aminated m-HfO₂(001) (3.8 μ-NH₂ nm⁻², 3.8 μ-OH nm⁻²), surface N atom (bonded to 2 H, O and Hf; donating an H bond to O; 0.1 Å above the adsorbate-free surface's top heavy atom) beside reacted XeF2 (split into Xe (with no bond to the surface) and 2 × F (on Hf)), at a coverage of 0.95/nm² | r²SCAN on r²SCAN+rVV10 geometries (remark: the surface is metastable, as it has a lower form; other products may be lower) | Bader charge of N (ground state) -0.76 e
gas-phase dissociation AlMe2(iPr-amd)⁻ → AlMe(iPr-amd) + CH3⁻, iPr-amd: N,N'-diisopropylacetamidinato | ωB97M-V//ωB97X-D3(BJ) (remark: not checked against measurements; the ion is at best metastable; a dipole-bound anion wouldn't show in this basis) | dissociation energy at 0 K 3.11 eV
Au [Fm-3m, #225], bound vacancy–fluorine pair, vacancy creation plus F insertion beside 12 Au, HF dissociating to supply F and give off H₂ | RPBE on rescaled r²SCAN geometries (remark: not checked against measurements; it has a very soft mode at the vacancy, so its vibrations are rough) | solution energy (with zero-point energy from r2SCAN) 1.87 eV
wurtzite BeO [P63mc], Li on Be's site next to interstitial H, in its lowest form at each charge | DD-r²SCAN (remark: not checked against measurements) | relaxation volume (charge 0) 6.7 Å³ | slope of the formation energy with tensile biaxial strain in the (001) plane (charge 0) -186 meV/% | slope of the formation energy with tensile strain under uniaxial stress along [100] (charge 0, minimum over orientations) -74 meV/% | slope of the formation energy with tensile strain under uniaxial stress along [100] (charge 0, maximum over orientations) -68 meV/%